DFT results

wurtzite beryllium oxide in P6_3mc, #186, Li–H defect pair (Li(Be)–H(i)), charge state 0, Cs symmetry; HSE06 at r2SCAN's lattice; bond length H-O (at the defect): 0.960 Å; distance H···O (to the nearest acceptor that the defect's H faces): 2.011 Å; bond length Li-H (at the defect): 1.684 Å
rutile GeO2 in P42/mnm, Si on Ge's site next to interstitial H, charge +1, Cs symmetry; r2SCAN; bond length H-O (at the defect): 0.987 Å; distance H···O (to the nearest acceptor that the defect's H faces): 1.943 Å; mean distance from Si to 3 O neighbours (for the defect's Si): 1.749 Å; net spin moment: 0 μB